Calculated properties

crystal  symmetry  theory  resistivity ρ at 300 K [uOhm cm]
Hf$_{2}$ZnC  P6$_{3}$/mmc  PBEsol  43